According to HSE06, SrAu3Al2 (P6/mmm) has a computed band gap of 0.00 eV.
According to PBEsol+DMFT, monoclinic MoPt₂Te₈V (P2) has a computed band gap of 0.00 eV.